Computed values

- potassium tungstate (C2/m, No. 12): r2SCAN+U net magnetic moment μ 0.00 μB per atom
- PbSc2Te4 (C2/m, No. 12): r2SCAN+rVV10 net magnetic moment μ 0.00 μB per atom